Computed values

compound, space group, method, lowest optical phonon at the zone centre (negative if imaginary) [cm⁻¹]
tetragonal Mg4Sb2O, "I4/mmm, tetragonal", PBEsol, 84.24